DFT results

[WO(OH)₄(H₂O)]⁻ in aqueous solution, distorted octahedral, doublet | ωB97M-V/SMD//B3LYP-D4 with no outer waters | HOMO level: -7.235 eV | LUMO energy (may be a diffuse state): 0.803 eV | solvation free energy (continuum model): -336.9 kJ/mol | μ about the COM: 8.42 D
aqueous [RuF(H₂O)₅]²⁺ ion, octahedral, doublet | ωB97M-V/SMD//B3LYP-D4 with no outer waters | HOMO level: -10.021 eV | LUMO energy (may be a diffuse state): -1.236 eV | solvation free energy (continuum model): -1035.8 kJ/mol | μ about the COM: 13.14 D
aqueous [Co(C₃H₁₀N₂)(H₂O)₄]²⁺ ion, octahedral, quartet, ligand bound by 2 amine N; ligand, in any protonation state: 1,3-diaminopropane | ωB97M-V/SMD//B3LYP-D4 with no outer waters | HOMO level: -9.319 eV | LUMO energy (may be a diffuse state): 0.490 eV | solvation free energy (continuum model): -833.2 kJ/mol | μ about the COM: 5.32 D
aqueous [Bi(H₂O₂)(OH)(H₂O)₄]²⁺ ion, distorted pentagonal pyramidal, singlet, ligand bound by 1 OH, protonated at O and coordinated O; ligand, in any protonation state: peroxide | ωB97M-V/SMD//B3LYP-D4 with no outer waters | HOMO level: -11.303 eV | LUMO energy (may be a diffuse state): 0.317 eV | solvation free energy (continuum model): -1005.5 kJ/mol | μ about the COM: 9.37 D
[Pd(C₂H₄NO₂)(H₂O)₂]⁺(aq), square planar, singlet, ligand bound by 1 amine N and 1 carboxyl O; ligand, in any protonation state: glycinate | ωB97M-V/SMD//B3LYP-D4 with no outer waters (remark: a structure keeps a stray imaginary mode) | HOMO level: -10.255 eV | LUMO energy (may be a diffuse state): -0.275 eV | solvation free energy (continuum model): -381.9 kJ/mol | μ about the COM: 15.88 D
[TeOF₄(OH)]⁻ in aqueous solution, octahedral, singlet | ωB97M-V/SMD//B3LYP-D4 with no outer waters | HOMO level: -11.160 eV | LUMO energy (may be a diffuse state): -0.857 eV | solvation free energy (continuum model): -236.6 kJ/mol | μ about the COM: 3.28 D
[CoF(H₂O)₅]⁺(aq), octahedral, quartet | ωB97M-V/SMD//B3LYP-D4 with no outer waters | HOMO level: -9.851 eV | LUMO energy (may be a diffuse state): 0.475 eV | solvation free energy (continuum model): -364.3 kJ/mol | μ about the COM: 8.16 D
aqueous [RhCl(H₂O)₅]²⁺ ion, octahedral, singlet | ωB97M-V/SMD//B3LYP-D4 with no outer waters | HOMO level: -10.592 eV | LUMO energy (may be a diffuse state): -0.881 eV | solvation free energy (continuum model): -987.4 kJ/mol | μ about the COM: 10.49 D
[Zn(C₆H₄NO₂)(H₂O)₄]⁺(aq), octahedral, singlet, ligand bound by 1 carboxyl O and 1 ring N; ligand, in any protonation state: picolinate | ωB97M-V/SMD//B3LYP-D4 with no outer waters | HOMO level: -10.007 eV | LUMO energy (may be a diffuse state): 0.268 eV | solvation free energy (continuum model): -414.4 kJ/mol | μ about the COM: 22.25 D
aqueous [Mg(C₆H₄O₂)(H₂O)₄] complex, octahedral, singlet, ligand bound by 2 phenolic O; ligand, in any protonation state: catecholate | ωB97M-V/SMD//B3LYP-D4 with no outer waters | HOMO level: -6.894 eV | LUMO energy (may be a diffuse state): 0.529 eV | solvation free energy (continuum model): -242.5 kJ/mol | total dipole μ_tot: 18.40 D
aqueous [Mn(HO2)2(H2O)4]⁺, octahedral, quintet, ligand bound by 2 O, protonated at O ×2; ligand, in any protonation state: peroxide | ωB97M-V/SMD//B3LYP-D4 with no outer waters | HOMO level: -9.491 eV | LUMO energy (may be a diffuse state): -1.016 eV | solvation free energy (continuum model): -369.9 kJ/mol | μ about the COM: 11.45 D
aqueous [Au(CH4N2S)2]⁺, linear, singlet, ligand bound by 2 S; ligand, in any protonation state: thiourea | ωB97M-V/SMD//B3LYP-D4 with no outer waters | HOMO level: -9.276 eV | LUMO energy (may be a diffuse state): 0.631 eV | solvation free energy (continuum model): -260.0 kJ/mol | μ about the COM: 10.72 D
aqueous [Zr(O₂)(H₂O)₆]²⁺ ion, distorted dodecahedral, singlet, ligand bound by 2 O; ligand, in any protonation state: peroxide | ωB97M-V/SMD//B3LYP-D4 with no outer waters | HOMO level: -9.426 eV | LUMO energy (may be a diffuse state): 0.350 eV | solvation free energy (continuum model): -1057.8 kJ/mol | μ about the COM: 18.94 D
[BF(OH)₃]⁻ in aqueous solution, tetrahedral, singlet | ωB97M-V/SMD//B3LYP-D4 with no outer waters | HOMO level: -10.559 eV | LUMO energy (may be a diffuse state): 0.783 eV | solvation free energy (continuum model): -301.4 kJ/mol | μ about the COM: 1.63 D
[Co(NH₃)₃(H₂O)₃]³⁺(aq), octahedral, singlet | ωB97M-V/SMD//B3LYP-D4 with no outer waters (remark: a species may have a lower form) | HOMO level: -12.778 eV | LUMO energy (may be a diffuse state): -0.597 eV | solvation free energy (continuum model): -1941.8 kJ/mol | μ about the COM: 1.31 D
aqueous [TaO(OH)3(H2O)2], distorted octahedral, singlet | ωB97M-V/SMD//B3LYP-D4 with no outer waters | HOMO level: -10.552 eV | LUMO energy (may be a diffuse state): 0.612 eV | solvation free energy (continuum model): -246.6 kJ/mol | total dipole μ_tot: 18.75 D